Simulation summary

Q: What does r²SCAN give for a film with its surfaces parallel to the (100) planes of intermetallic HfZrMo (≈8 Å thick, Zr → Nb substitution at the outermost Zr sites)?
A: The density of states within about 0.2 eV of the Fermi level is 1.174 states/eV per atom.

Task: estimate the GGA-PBEsol result for the (10-10) intermetallic Sr5Mg surface (space group P-62m, no. 189) (18.2 Å thick) (remark: doubtful).
Answer: density of states within about 0.2 eV of the Fermi level 1.019 states/eV per atom

Q: What does HSE06+D3(BJ) give for a sheet of WMo3ReS10 (space group Cm) (2 layers)?
A: The density of states within about 0.2 eV of the Fermi level is 0.098 states/eV per atom.

Q: What does optB86b-vdW give for IrPt2B2 (space group C2/m)?
A: The density of states within about 0.2 eV of the Fermi level is 0.310 states/eV per atom.

Task: estimate the r²SCAN result for the (001) intermetallic TiW2 surface (space group I4/mmm, no. 139) (14.2 Å thick).
Answer: density of states within about 0.2 eV of the Fermi level 1.137 states/eV per atom

Q: What does SOGGA give for the (0001) intermetallic Mg3YCu3 surface (space group P6_3/m, no. 176) (8.7 Å thick)?
A: The density of states within about 0.2 eV of the Fermi level is 0.613 states/eV per atom.

Q: What does HSE give for a (10-10) film of Sr2Zn6Ga3 (about 13 Å thick (on the ordered crystal's own axes), with In for the outermost Ga)?
A: The density of states within about 0.2 eV of the Fermi level is 0.310 states/eV per atom.

Q: What does HSE give for the (11-20) intermetallic CaAu2AgAl2 surface (space group P-3m1, no. 164) (6.6 Å thick)?
A: The density of states within about 0.2 eV of the Fermi level is 0.368 states/eV per atom.

Task: estimate the GGA-PBEsol result for the (110) intermetallic ZrIrCuAl surface (space group F-43m, no. 216) (4.4 Å thick).
Answer: density of states within about 0.2 eV of the Fermi level 1.068 states/eV per atom

Task: estimate the HSEsol result for C2 In1 Nb4 Se1 (space group P-6m2, no. 187).
Answer: density of states within about 0.2 eV of the Fermi level 0.322 states/eV per atom

Q: What does r²SCAN give for the (100) intermetallic TiRhPtZn surface (space group I-4m2, no. 119) (8.0 Å thick)?
A: The density of states within about 0.2 eV of the Fermi level is 0.717 states/eV per atom.

Q: What does HSE give for intermetallic TiRh5Zn2 (space group I4/mmm, no. 139)?
A: The density of states within about 0.2 eV of the Fermi level is 0.354 states/eV per atom.

Task: estimate the DFT-LDA result for a 2D sheet of NbTi2Sn2S10 (niobium titanium tin sulfide) (space group C2/m, no. 12) (2L) (remark: doubtful: the cells may differ in a second way, such as a distortion that only some of them made, so their differences needn't come from the stated change).
Answer: density of states within about 0.2 eV of the Fermi level 0.165 states/eV per atom

Q: What does GGA-PBEsol give for the (111) face-centered cubic Pd surface (17.9 Å thick)?
A: The density of states within about 0.2 eV of the Fermi level is 2.242 states/eV per atom.

Task: estimate the HSE result for the (001) surface of NbNi2 (space group I4/mmm) (7.8 Å film).
Answer: density of states within about 0.2 eV of the Fermi level 0.720 states/eV per atom

Task: estimate the mBEEF result for a (010) slab of HfTiNiSi3 (hafnium titanium nickel silicide) (space group Amm2, no. 38) (3.7 Å thick).
Answer: density of states within about 0.2 eV of the Fermi level 0.435 states/eV per atom, spin polarisation near the Fermi level 23.81 % and largest spin moment on one atom 1.240 μB

Task: estimate the GAM result for the (110) intermetallic ZrAu2Ga surface (space group Fm-3m, no. 225) (4.6 Å thick).
Answer: density of states within about 0.2 eV of the Fermi level 0.807 states/eV per atom

Q: What does GGA-PBEsol give for a (11-20) slab of Hf3ZrBi2P2 (hafnium zirconium bismuth phosphide) (space group P3m1, no. 156) (5.7 Å thick)?
A: The density of states within about 0.2 eV of the Fermi level is 0.325 states/eV per atom.

Task: estimate the r²SCAN result for the (110) intermetallic Mg2Y3Ag surface (space group P4/mmm, no. 123) (10.4 Å thick).
Answer: density of states within about 0.2 eV of the Fermi level 1.049 states/eV per atom

Q: What does r2SCAN+SOC give for the (110) C1 N1 Nb1 Ti1 surface (space group I4_1md, no. 109) (7.7 Å thick)?
A: The density of states within about 0.2 eV of the Fermi level is 0.396 states/eV per atom.

Q: What does HSE12 give for Co4Ga3Ge (space group P4/mmm)?
A: The density of states within about 0.2 eV of the Fermi level is 0.302 states/eV per atom, the spin polarisation near the Fermi level is -32.18 % and the largest spin moment on one atom is 1.318 μB.

Q: What does SOGGA give for the (110) intermetallic Co3Zn surface (space group P4/mmm, no. 123) (7.1 Å thick)?
A: The density of states within about 0.2 eV of the Fermi level is 1.210 states/eV per atom, the spin polarisation near the Fermi level is -67.82 % and the largest spin moment on one atom is 1.773 μB.

Q: What does rev-vdW-DF2 give for a sheet of Hf3ZrS4Te4 (space group Pm) (1 layer)?
A: The density of states within about 0.2 eV of the Fermi level is 0.135 states/eV per atom.

Task: estimate the optB88-vdW result for FeSi2 (space group P4/mmm).
Answer: density of states within about 0.2 eV of the Fermi level 0.412 states/eV per atom and mean Fermi velocity 2.322 10⁵ m/s

Task: estimate the DFT-LDA result for the (0001) intermetallic ScIr2Ga4 surface (space group R-3m, no. 166) (6.9 Å thick).
Answer: density of states within about 0.2 eV of the Fermi level 0.613 states/eV per atom

Q: What does WC give for the (10-11) surface of LaZn2As2 (space group P-3m1) (9.7 Å film)?
A: The density of states within about 0.2 eV of the Fermi level is 0.444 states/eV per atom.

Q: What does DFT-LDA give for the (001) intermetallic AuCu3In surface (space group Imma, no. 74) (12.7 Å thick)?
A: The density of states within about 0.2 eV of the Fermi level is 0.280 states/eV per atom.

Task: estimate the GGA-PBEsol result for a film with its surfaces parallel to the (001) planes of intermetallic SrNi2Ga2 (roughly 9 angstroms thick, using the ordered phase's crystallographic axes).
Answer: density of states within about 0.2 eV of the Fermi level 0.660 states/eV per atom

Task: estimate the HSE12s result for a (001) slab of TaIrSi (tantalum iridium silicide) (space group Pnma, no. 62) (10.9 Å thick).
Answer: density of states within about 0.2 eV of the Fermi level 0.515 states/eV per atom

Task: estimate the GGA-PBEsol result for a (100) slab of HfW2TiO8 (hafnium tungsten titanium oxide) (space group Imm2, no. 44) (10.1 Å thick).
Answer: density of states within about 0.2 eV of the Fermi level 0.324 states/eV per atom

Q: What does HISS+SOC give for the (110) surface of NbVMo2 (space group Fm-3m) (4.4 Å film)?
A: The density of states within about 0.2 eV of the Fermi level is 0.729 states/eV per atom.

Q: What does HSEsol+SOC give for intermetallic BaCaAg2Zn2 (space group P-3m1, no. 164)?
A: The density of states within about 0.2 eV of the Fermi level is 0.513 states/eV per atom.